LaPd2Al3 (P6/mmm) / r2SCAN meta-GGA / formation energy per atom: -0.88 eV per atom
ZrRbS2 (No. 194) / r2SCAN meta-GGA / formation energy per atom: -1.72 eV per atom
PbTaS2 (P-6m2) / optB86b-vdW / formation energy per atom: -0.91 eV per atom
Al4Pt2Mg (No. 166) / r2SCAN meta-GGA / formation energy per atom: -0.84 eV per atom
Li5Ge2 (R-3m) / r2SCAN meta-GGA / formation energy per atom: -0.39 eV per atom
SnGe (F-43m) / r2SCAN+rVV10 / formation energy per atom: 0.03 eV per atom
Be2CaAs2 (No. 164) / r2SCAN+rVV10 / formation energy per atom: -0.77 eV per atom
O'-form P2O5 / r2SCAN meta-GGA / formation energy per atom: -2.12 eV per atom; vs measured: P4O10 (phase not stated): formation enthalpy = -2940 kJ/mol (298 K)
CsSbO2 (No. 15) / HSE06+D3 / formation energy per atom: -1.56 eV per atom
CdHg (No. 191) / r2SCAN+rVV10 / formation energy per atom: 0.04 eV per atom; vs measured: CdHg (β): formation enthalpy = -8.7 kJ/mol (298 K, from liquid Hg)
GeHPO3 (No. 7) / r2SCAN meta-GGA / formation energy per atom: -1.54 eV per atom
Al4TiC4 (No. 87) / r2SCAN meta-GGA / formation energy per atom: -0.10 eV per atom
CrCl3 (P63/mcm) / r2SCAN+rVV10 / formation energy per atom: -1.55 eV per atom; vs measured: CrCl3 (hexagonal): formation enthalpy = -1.459 eV/atom (298 K)
NaRbO (No. 129) / r2SCAN+rVV10 / formation energy per atom: -1.27 eV per atom
RhLu2Cl2 (No. 164) / r2SCAN+rVV10 / formation energy per atom: -1.68 eV per atom
RhSbSe (No. 198) / r2SCAN+rVV10 / formation energy per atom: -0.65 eV per atom
GaLi3As2 (No. 64) / r2SCAN meta-GGA / formation energy per atom: -0.73 eV per atom
HgPtLu2 (No. 225) / r2SCAN meta-GGA / formation energy per atom: -0.90 eV per atom
SnPbBa (No. 164) / r2SCAN+rVV10 / formation energy per atom: -0.67 eV per atom
Ga7Pt2Ca (No. 139) / r2SCAN meta-GGA / formation energy per atom: -0.54 eV per atom
CaMgAg6 (P4/mmm) / r2SCAN meta-GGA / formation energy per atom: -0.11 eV per atom
Pb2OF2 (P42/mcm) / r2SCAN+rVV10 / formation energy per atom: -2.04 eV per atom
BiHg6Pd2Pr (No. 139) / r2SCAN+rVV10 / formation energy per atom: -0.30 eV per atom
ScAuHCl (No. 36) / r2SCAN+rVV10 / formation energy per atom: -1.05 eV per atom
CdHf2N (No. 194) / r2SCAN meta-GGA / formation energy per atom: -1.02 eV per atom
monoclinic GeP / r2SCAN+rVV10 / formation energy per atom: -0.02 eV per atom; vs measured: formation enthalpy = -21 kJ/mol (298.15 K)
Zr2SbP (P63/mmc) / r2SCAN meta-GGA / formation energy per atom: -1.29 eV per atom
Al2SrAs2 (No. 194) / r2SCAN+rVV10 / formation energy per atom: -0.82 eV per atom
Ca7Mg5Te4O24 (P2) / r2SCAN meta-GGA / formation energy per atom: -2.50 eV per atom
Sr2Ge2TeO9 (I222) / r2SCAN meta-GGA / formation energy per atom: -2.08 eV per atom
HfI2 (No. 11) / r2SCAN+rVV10 / formation energy per atom: -0.84 eV per atom
PbNa4Sb2 (No. 166) / r2SCAN+rVV10 / formation energy per atom: -0.44 eV per atom